one silver atom incorporated in delta-phase Ni$_2$Si at the nickel lattice site 4.4 Å below the (100) surface terminated by nickel (unit cell with b < a < c) was studied in RPBE on rescaled rev-vdW-DF2 geometries (remark: the same calculation in rev-vdW-DF2 missed its lab check on pure metals; the clean slab may be magnetic), where its Ag-on-Ni substitutional formation energy E$_{form}$ with chemical potentials from the elemental solids (Ni ferromagnetic) equals 1.69 eV.

Within rev-vdW-DF2//r²SCAN+rVV10, the etch step (*C)2SiH2 + H(g) → (*C)SiH2• + *CH (H• breaking the Si-C back bond, from the C side; once the site has reacted with 1 H2) on H-terminated 4H-SiC(0001) (one H per surface Si atom) (lateral cell size: 0.98 nm²) (remark: not checked against measurements; on the hexagonally stacked one of this polytype's two terraces; other bonds change too) is found to have a product energy relative to the separated reactants of -0.40 eV.

Within rev-vdW-DF2, the reaction H2* → 2 H* on Mo/N-terminated β-Mo2N(001) (remark: not checked against measurements) is found to have a Δ$_r$E for separately adsorbed species of -0.37 eV.

Within r²SCAN+rVV10 on rescaled rev-vdW-DF2 geometries, Al substituting for one Ir atom 2.2 Å beneath the stepped Ir(211) surface (remark: the same calculation in rev-vdW-DF2 missed its lab check on pure metals) is found to have an E$_{sub}$ (Al replacing Ir, solid Al and Ir as references) of -2.04 eV and a seg. energy (ref. like site at depth 4.6 Å, negative favors this site) of -0.61 eV.

the reaction CH$_2$CO* + O* → CHCO* + OH* on the Mo(110) surface was studied in r²SCAN+rVV10//rev-vdW-DF2 (remark: the same calculation in rev-vdW-DF2 missed its lab check), where its activation energy E$_a$ (reference: reactants adsorbed separately) equals 1.52 eV.

an isolated Se⁰–Cd⁰ atom pair (lowest-lying state found, central collision (b = 0), energy in the centre-of-mass frame) was studied in scalar-relativistic r²SCAN (remark: not checked against measurements), where its distance of closest approach at 1 eV equals 1.930 Å, its distance of closest approach at 3 eV equals 1.820 Å, its distance of closest approach at 10 eV equals 1.622 Å, its distance of closest approach at 30 eV equals 1.392 Å, its distance of closest approach at 100 eV equals 1.126 Å and its distance of closest approach at 300 eV equals 0.898 Å.

Interstitial Ni in monoclinic HfO2 (space group P21/c) (charge +2, no free-carrier scattering, 1e20 defects/cm³, averaged over directions) was studied in PBEsol (partly with r²SCAN force constants) + T-matrix and Boltzmann transport (remark: the same calculation in r2SCAN missed its lab check on dopants that give free carriers; the defect's scattering is probably a little low; the host's anharmonic force constants fit less well than usual), where its lattice thermal conductivity at 300 K with defect scattering from force-constant changes only (defect mass neglected) equals 11.4 W m-1 K-1.

A Zn atom (bonded to 3 O and 1 H; to 4 O without the defect; 1.82 Å from the defect) at an O vacancy holding one H (charge +1; as H on metal; the missing O was bonded to 2 In and 2 Zn; nearest metals Zn at 1.8 Å, Zn at 1.9 Å, In at 2.0 Å, In at 2.6 Å and In at 3.7 Å) in a-In–Ga–Zn–O with cation ratio In:Ga:Zn = 4:2:3 was studied in DFT-r2SCAN (remark: such values missed their lab check; a learned potential made the glass), where its ⁶⁷Zn quadrupolar coupling constant C_Q equals 21.5 MHz and its asymmetry parameter of the nuclear quadrupole interaction equals 0.77.

Ge–Si oxidation by H$_2$SO$_5$(aq) in SiGe modeled as the Ge(SiH$_3$)(OH)$_2$-SiH$_3$ cluster (1 mol dm⁻³ preassociated etchant, 3 further water molecules treated explicitly, oxidation in more than one elementary step) was studied in PBE0-D3(BJ)/SMD//B3LYP-D4 (remark: this method missed its lab check; the change with temperature is unreliable; a lower path may exist; ωB97M-V's barriers for Ge and SiGe are far above those from measured etch rates), where its per-bond log10 TST rate (rate in s⁻¹) for 1 M preassociated etchant at T = 80 °C equals -0.3 and its per-bond log10 TST rate (rate in s⁻¹) for 1 M preassociated etchant at T = 130 °C equals 0.2.

Within HSE06 on r²SCAN geometries, a Ga atom (bonded to 4 O; 3.94 Å from the defect) at an O vacancy (charge +2; the missing O was bonded to 2 In and 1 Ga; nearest metals In at 2.2 Å, Ga at 2.5 Å, Zn at 3.2 Å, Zn at 3.3 Å and In at 3.3 Å) in a-In–Ga–Zn–O with cation ratio In:Ga:Zn = 5:1:6 (remark: such values missed their lab check; a learned potential made the glass; includes a lasting rearrangement of the glass) is found to have a ⁷¹Ga quadrupolar coupling constant C_Q of 12.4 MHz.

The reaction O-H* + MoO2Cl2 → O-MoO2Cl* + HCl at a full inhibitor layer of trimethoxy(phenyl)silane (bound by SiPh(OMe)3 + H* → SiC8H11O2* + CH4O; 2.1 per nm²), less one molecule per cell, on amorphous SiO2 with 4.1 OH per nm² (1.45 nm² cell) was studied in optB88-vdW//r²SCAN+rVV10 (remark: not checked against measurements; one patch of a glass that a learned potential made; the reference layer relaxed to a lower form; the slab has a lower form), where its transition-state energy relative to the separated reactants equals -0.20 eV, its reaction barrier from the adsorbed state equals 0.87 eV, its reaction energy from the separated reactants to the adsorbed products equals -0.49 eV and its E(separated products) − E(separated reactants) equals -0.07 eV.

atomic Ru adsorbed on Ru(10-15) was studied in rev-vdW-DF2, where its minimum Ru-Ru bond length between adsorbate and surface equals 2.48 Å.

Within RPBE//r²SCAN+rVV10, the reaction SiH4(g) → SiH3* + H* (dissociative adsorption) at neighbouring atoms of two dimers in one row (bare Si and bare Si) on bare Si(001)-2×1 surface (2.36 nm² simulation cell) (remark: r2SCAN+rVV10 missed its lab check on barriers; a state with two lone dangling bonds may have a lower, spin-polarized form) is found to have an energy barrier measured from the adsorbed state of 0.24 eV, a transition-state energy relative to the separated reactants of 0.40 eV, an energy barrier of the reverse step of 1.79 eV and an effective energy barrier (largest climb from any state to any later state on the path) of 0.40 eV.

Within r²SCAN-D4//ωB97X-D3(BJ), the gas-phase ion-pair formation e⁻ + CH2NHMe → NHMe⁺ (rearranged) + CH2⁻ + e⁻ (parent molecule: methylaminomethyl radical) (remark: not checked against measurements) is found to have a thermochemical reaction threshold ΔE(0 K) of 9.65 eV.

Within r²SCAN+rVV10, a single Ru adatom on the Ag(110) surface is found to have a minimum adatom–Ag distance at the TS of the lowest-barrier hop of 2.63 Å, a saddle-point height over the outermost atom of the clean surface, lowest-energy hopping path of 1.04 Å, a q$_{Bader}$ at the saddle point of the easiest hop of 0.11 e and a magnitude of the adatom's Hirshfeld spin moment at the transition state of the lowest-barrier hop of 2.60 μB.

Within DFT-r2SCAN, the 13 non-hydroxyl O atoms (those within 4 Å of the defect) at interstitial H (charge +1; as a hydroxyl; nearest metals Ga at 2.4 Å, Ga at 2.4 Å, Ga at 2.7 Å, Ga at 2.8 Å and Ga at 3.2 Å) in a-In–Ga–Zn–O with cation ratio In:Ga:Zn = 1:2:1 (remark: not checked against measurements; a learned potential made the glass; includes a lasting rearrangement of the glass; without the cell's charged background, about 0.2 eV higher per unit of positive charge) is found to have an initial-state contribution to the mean oxygen 1s binding-energy shift from the same atoms in the absence of the defect of 0.05 eV.